unsupported 8-cation-layer ZrO2 (011) slab cleaved from the monoclinic P21/c phase, 1 O replaced by NH on each surface per 38 Å² cell by PBEsol on r2SCAN+rVV10 geometries (remark: not checked against measurements; sensitive to the arrangement of H) -> abs(E_vac(top face) − E_vac(bottom face)) 0.00 eV
one Na atom on unsupported monolayer h-BN with one missing N atom by HSE06+rVV10 on r2SCAN+rVV10 geometries (remark: not checked against measurements) -> permeation barrier through the sheet from the upper side, relative to the adsorption site where the atom lands 4.75 eV, energy barrier for penetration through the sheet from below, measured from the landing site 4.75 eV
Σ7 (111) twist grain boundary in diamond-cubic Si by DFT-PBEsol (remark: not checked against measurements; may depend on the cell's size) -> GB energy 0.509 J/m²
amorphous Al2O3 with 7.2 OH per nm², surface Al atom (bonded to 5 O, and to N of the adsorbate; 1.8 Å below the adsorbate-free surface's top heavy atom) beside intact adsorbed Mo(NMe2)4, coverage 0.90 per nm² by r2SCAN ΔSCF on r2SCAN+rVV10 geometries (remark: its lab check passed, but had no case like this; one small patch, and a learned potential made the glass; the surface is metastable, as it has a lower form; at best metastable, as a reacted form is lower) -> Al 2p3/2 core-level shift with respect to the substrate line 0.25 eV, initial-state part of BE(Al 2p3/2) − BE(substrate Al 2p3/2) 0.40 eV, screening component of the substrate-referenced aluminum 2p3/2 binding-energy shift -0.15 eV
hydroxylated α-cristobalite SiO2(101) (single silanols, 4.9 OH/nm²), Ir atom (in C8H12Ir; bonded to 4 C, and to 2 O of the surface) of the adsorbed product of the step O-H* + Ir(EtCp)(cod) → O-Ir(cod)* + EtCpH (cod = 1,5-cyclooctadiene), surface coverage 0.61 nm⁻² by HSE06 ΔSCF on r2SCAN+rVV10 geometries (remark: not checked against measurements; the product may have lower forms; less sure for a transition metal in a compound) -> core-level Ir 4f7/2 binding-energy shift (relative to Ir bonded to 9 C in gaseous Ir(EtCp)(cod)) 0.23 eV
reaction Ru(dmpd)2* → Ru(CH3C(CH)CHC(CH2)CH3)(dmpd)* + H* on Ru(10-15), dmpd: 2,4-dimethylpentadienyl by harmonic transition-state theory on RPBE//rev-vdW-DF2 -> decadic logarithm of the forward rate coefficient in s⁻¹ at 200 °C 13.0, decadic logarithm of the forward rate coefficient in s⁻¹ at 300 °C 13.1, decadic logarithm of the forward rate coefficient in s⁻¹ at 400 °C 13.1, log10(k_rev/s⁻¹) at 300 °C, per site at unit coverages -1.4, log₁₀ of the surface reaction probability per collision from the gas phase at 300 °C 0.0
β-trisilicon tetranitride, vacancy-hydrogen pair (Vac_Si–H_i), charge -3, atom: N with 2 Si at 1.62 Å, 1.9 Å from the defect by HSE06 ΔSCF on r2SCAN geometries (remark: such values missed their lab check) -> N 1s XPS chemical shift vs. the equivalent site in the defect-free crystal -4.06 eV, N 1s core-level binding energy shift relative to the average over N sites in the perfect crystal -3.96 eV
a-GaZnO (Ga:Zn = 2:1), Ga atom (bonded to 4 O; to 5 O without the defect; 2.23 Å from the defect) at an O vacancy (charge +2; the missing O was bonded to 3 Ga; nearest metals Ga at 2.0 Å, Ga at 2.2 Å, Ga at 2.4 Å, Zn at 3.1 Å and Ga at 3.1 Å) by DFT-r2SCAN (remark: not checked against measurements; a learned potential made the glass; without the cell's charged background, about 0.2 eV higher per unit of positive charge; with the core hole its sign may differ) -> initial-state Ga 1s core-level binding energy shift relative to the Ga average in the defect-free film 0.60 eV, Ga 1s BE shift (initial state only, same atom, defective minus pristine) 0.62 eV
the reaction Rh(C2H4)2(Cp)* → Rh(cyclo[CCHCHCHCH])(C2H4)2* + H* on Rh(111) by r2SCAN+rVV10//rev-vdW-DF2 (remark: this method puts whole depositions too far uphill; the slab's lower magnetic state isn't used) -> ΔE_rxn (species adsorbed separately) -1.95 eV
CHNH* → CH* + NH* on TiSi(210) (Si-term., b < c < a) by optB88-vdW//rev-vdW-DF2 (remark: the same calculation in rev-vdW-DF2 missed its lab check) -> energy barrier for the surface reaction from the adsorbed initial state 0.89 eV
dissociative electron attachment to gas-phase Mn(OAc)2 producing Mn(OAc)⁻ and OAc by PBE0-D3(BJ)//ωB97X-D3(BJ) (remark: not checked against measurements) -> thermochemical onset at 0 K 3.97 eV
gaseous CoCl(CO)⁻, anion of: carbonylchlorocobalt by ωB97M-V//ωB97X-D3(BJ) (remark: spin-contaminated) -> spin multiplicity of the ground state 2
amorphous indium gallium zinc oxide with an atomic ratio of In:Ga:Zn = 1:3:6, O atom (bonded to 1 Ga and 3 Zn; 2.76 Å from the defect) at an O vacancy (charge +2; the missing O was bonded to 2 Ga and 2 Zn; nearest metals Zn at 2.4 Å, Ga at 2.4 Å, Zn at 2.5 Å, Ga at 3.0 Å and Zn at 3.1 Å) by LAK on r2SCAN geometries (remark: such values missed their lab check; a learned potential made the glass; the sign means little, as η is near 1) -> C_Q(¹⁷O) -2.79 MHz
an O vacancy near the interface of amorphous SiO2 on amorphous InGaZnO4 (model 2), 3.4 Å into the amorphous InGaZnO4 from interface 2, at a site bonded to 1 Ga + 1 In + 1 Zn by TASK (remark: one site in one model; shallow levels aren't counted; includes a wider rearrangement of the stack; a lower structure may be missing) -> equilibrium charge state for EF = E_VBM of a-InGaZnO4 2 e, equilibrium charge state at EF = EC in a-InGaZnO4 0.00 e
adsorbed SiN(CH3)2 on Si-terminated NiSi2(111) by RPBE//rev-vdW-DF2 (remark: the same calculation in rev-vdW-DF2 missed its lab check) -> E_f (vs. CH4(g), NH3(g), SiH4(g), H2(g)) 2.19 eV
amorphous indium gallium zinc oxide with an atomic ratio of In:Ga:Zn = 1:4:1, O atom (bonded to 3 Ga and 1 Zn; 2.79 Å from the defect) at interstitial H (charge +1; as a hydroxyl; nearest metals Ga at 2.3 Å, Zn at 2.5 Å, Ga at 2.5 Å, Ga at 2.5 Å and Zn at 2.8 Å) by DFT-r2SCAN (remark: not checked against measurements; a learned potential made the glass; without the cell's charged background, about 0.2 eV higher per unit of positive charge; with the core hole its sign may differ) -> initial-state O 1s core-level binding energy shift relative to the O average in the defect-free film 1.40 eV, O 1s BE shift (initial state only, same atom, defective minus pristine) 0.11 eV
N-substituted m-phase ZrO2 (P21/c) with an anion-site N fraction of 3.12% and a compensating O-vacancy fraction of 1.56%, in-plane lattice fixed to that of the (001)-oriented polar phase under +2% biaxial strain, own lowest-energy orientation, Zr32O61N2 supercell by r2SCAN+rVV10 (remark: not checked against measurements) -> εr^S (static, mean) 19.6, static permittivity normal to the film at fixed strain, with its long axis in the film's plane and its twofold axis in the film's plane 21.7, ⟨ε∞⟩ 4.94, lowest eigenvalue of the clamped static dielectric tensor 16.9, intermediate principal static dielectric constant at constant strain 20.3, maximum principal static dielectric constant, strain-clamped 21.7
beta-Ga2O3 (C2/m), interstitial N, net spin 2 μB at charge +1 and 1 μB at charge 0, in a metastable form at charge +1 by DD-r2SCAN -> generalised configuration coordinate offset ΔQ between the +1 and 0 charge states 2.61 amu^½ Å, largest atomic displacement between the +1 and 0 charge states 0.21 Å
amorphous InGaZnO4 generated with a cooling rate of 270 K/ps, O atom (bonded to 1 In and 2 Ga; 3.83 Å from the defect) at an O vacancy holding one H (charge -1; as H on metal; the missing O was bonded to 2 In and 1 Ga; nearest metals In at 1.8 Å, Ga at 2.1 Å, In at 2.4 Å, In at 3.5 Å and Ga at 3.5 Å) by DFT-r2SCAN (remark: not checked against measurements; a learned potential made the glass; it may ionize in a larger cell; metals trap two of the electrons, and in HSE06 such forms are almost never as stable as charge +1; without the cell's charged background, about 0.2 eV higher per unit of positive charge; with the core hole its sign may differ) -> initial-state O 1s core-level binding energy shift relative to the O average in the defect-free film -0.06 eV, O 1s BE shift (initial state only, same atom, defective minus pristine) -0.15 eV
pair of bare W(110) and, as its reference, amorphous SiO2 with 4.1 OH/nm², initial uptake of tetrakis(ethylmethylamido)hafnium after the inhibitor acetic acid (100 Pa; a layer with a one-molecule gap in each cell wherever it stays), precursor partial pressure 10 Pa by transition-state theory on r2SCAN+rVV10 (no better than guessing on published processes) (remark: this method missed its lab check on sticking probabilities; first steps on ideal surfaces, not a film's selectivity; one patch of a glass that a learned potential made; the slab has a lower form; this approach missed its lab check on selectivity; uptake on SiO2 is rough; uptake on W(110) is rough) -> log10 of the relative uptake rate on W(110) versus SiO2 at 150 °C -21.8, log10 of the relative uptake rate on W(110) versus SiO2 at 250 °C -17.5
diamond-cubic germanium, RTA, 300 K by r2SCAN + Boltzmann transport (3- and 4-phonon and isotope scattering) -> mean free path below which phonons carry 10% of the heat 28 nm, mean free path below which phonons carry 50% of the heat 310 nm, mean free path below which phonons carry 90% of the heat 8700 nm
gaseous Nb(NtBu)H2, name: (tert-butylimido)dihydridoniobium by PBE0-D3(BJ)//ωB97X-D3(BJ) (remark: not checked against measurements) -> vertical IE 7.13 eV, vertical electron affinity (VEA) 0.51 eV, adiabatic electron affinity (EA_a) 1.06 eV, E(neutral) − E(anion) at the anion's equilibrium geometry 1.56 eV
amorphous MoO3 with 4.1 × 10¹⁴ OH/cm² (model of Mo native oxide), reaction O-H* + MoCl5 → O-MoCl4* + HCl at a full inhibitor layer of 3-hexyne (bound by hexyne + H* → C6H11*; 2.7 per nm²), less one molecule per cell,, 1.46 nm² supercell by r2SCAN+rVV10 (remark: not checked against measurements; from a constrained structure, not a true saddle; one patch of a glass that a learned potential made; the constraint may raise the top; the products lie above the transition state) -> energy of the transition state with respect to the separated reactants -0.48 eV, ΔE‡ shift of the TS level by the inhibitor (inhibited − uninhibited, best site on each) -0.19 eV
Cu–Mo pair (neutral atoms, isolated), spin treatment: unrestricted, state: lowest found by scalar-relativistic r2SCAN -> ⟨S**2⟩ at r = 0.3 Å 3.75, ⟨S**2⟩ at r = 0.35 Å 3.75, ⟨S**2⟩ at r = 0.4 Å 3.75, ⟨S**2⟩ at r = 0.45 Å 3.76, ⟨S**2⟩ at r = 0.5 Å 3.76, ⟨S**2⟩ at r = 0.6 Å 3.77
lone silver atom on a free-standing one-layer 1T-HfS2 membrane with two S vacancies, one in each face and as near each other as possible, at its adsorption site by r2SCAN+rVV10 (remark: this method missed its lab check) -> out-of-plane distance from the center plane of the sheet 1.74 Å
electron-impact cracking of Ni(OAc)2 gas to Ni(OAc)⁺ + OAc + 2e⁻ by B2GP-PLYP-D3(BJ)//ωB97X-D3(BJ) (remark: not checked against measurements; a ground state's spin is unsure) -> thermochemical onset at 0 K 12.14 eV
anatase TiO2 with 1 Ca for Ti and 2 Ta for Ti in 16 formula units, lowest arrangement found, stress-free, space group P1, the ideal anatase cell's axes a ≤ b by PBEsol on r2SCAN+rVV10 geometries (remark: not checked against measurements) -> a-axis Born effective charge averaged over the Ti atoms 6.32 e, bb component of the Born effective charge tensor averaged over Ti sites 6.43 e, average Born effective charge of Ti along the c axis 5.51 e, a-axis Born effective charge averaged over the Ca atoms 2.69 e, bb component of the Born effective charge tensor averaged over Ca sites 2.75 e, average Born effective charge of Ca along the c axis 2.64 e
parallel MoS2 bilayer whose stacking order changes from AbA BcB to AbA CaC as one layer slides over the other, stacking listed bottom to top, anions in uppercase by r2SCAN+rVV10 (remark: not checked against measurements) -> interlayer binding energy 21.47 meV Å⁻², energy barrier for interlayer sliding 14.51 meV per unit cell, lateral sliding barrier divided by the in-plane cell area 1.666 meV Å⁻², maximum shear stress along the interlayer sliding path 461 MPa, monolayer (1L) 2D stiffness C11 144.5 N/m, monolayer (1L) 2D stiffness C12 36.0 N/m
solid Sn(C9H16NS2)2(C4H9)2 (C9H16NS2 has SMILES CCN(C(=S)[S-])C1CCCCC1, C4H9 has SMILES [CH2-]CCC), molecular crystal, sp. gr. P-1, Z_prim = 2, one ordered configuration of the disordered crystal by rev-vdW-DF2 (remark: this method missed its lab check on differences between like compounds; this functional's sublimation energies depend on the pseudopotentials) -> vibrationless sublimation energy Δ_subE at 0 K 215.7 kJ mol⁻¹, subl. enthalpy (298 K, ΔE_static − 2RT approximation) 210.8 kJ mol⁻¹, negative of the intermolecular lattice energy 238.2 kJ mol⁻¹, molecular relaxation energy (gas-phase minimum minus isolated molecule at its crystal geometry) -22.5 kJ mol⁻¹
Mo (molybdenum) (Im-3m, no. 229), substitutional Zn on the Mo site at the 1/2⟨111⟩ 71° mixed dislocation, b = 1/2⟨111⟩, ξ ∥ ⟨111⟩, (110) glide plane, defect repeated periodically every 8.1 Å along the line by RPBE on PBEsol geometries (remark: the same calculation in r2SCAN missed its lab check in other metals) -> dislocation binding energy Eb (Eb > 0 means attraction) 0.61 eV
NbRh (P2/m, no. 10) by DFT-r2SCAN (remark: not checked against measurements; the lattice has imaginary phonons at 295 K in one or more functionals) -> Sharvin conductance per unit area through the (001) plane 0.756 ×10¹⁵ S/m², Sharvin conductance per unit area through the (100) plane 1.01 ×10¹⁵ S/m², Sharvin conductance per unit area through the (010) plane 1.02 ×10¹⁵ S/m², Sharvin conductance per unit area through the (110) plane 1.08 ×10¹⁵ S/m², Sharvin conductance per unit area through the (101) plane 0.886 ×10¹⁵ S/m², Sharvin conductance per unit area through the (011) plane 1.00 ×10¹⁵ S/m²
4H-carborundum (P63mc, no. 186), selenium-vacancy pair (Se_Si–Vac_Si), most stable configuration on the diffusion path by DFT-r2SCAN (remark: a rival form or path lies close; not checked against measurements) -> min eig(Pij), elastic dipole tensor, q = -2, EF − E_VBM = 0 (positive for expansion) -7.7 eV, elastic dipole tensor, middle principal component, q = -2, EF at VBM, positive if the defect expands the lattice 3.1 eV, highest principal component of the elastic dipole tensor, P_max (charge state -2, Fermi level at the valence band maximum, positive for expansion of the host) 10.7 eV